DFT results

formula; symmetry; theory; remark; result
InTlSeBr₆; I-4, No. 82; PET-MAD-S 1.6 (machine-learned potential); -; volume 32 Å³ per atom
AlWNb₆; Pm-3, No. 200; rev-vdW-DF2; doubtful: it includes the strain energy of another functional's geometry; formation energy -0.1 eV per atom
Ba2Sr4Se3Te3; C2/m; r²SCAN; -; volume 36 Å³ per atom
Mo₆VTi; P4/mmm, No. 123; GGA-PBEsol; -; "density of states within about 0.2 eV of the Fermi level 0.591 states/eV per atom; shear modulus (Hill average) 98.21 GPa; Young's modulus (Hill average) 260.4 GPa; elastic constant C11 374.2 GPa; elastic constant C12 215.3 GPa; elastic constant C13 158.5 GPa"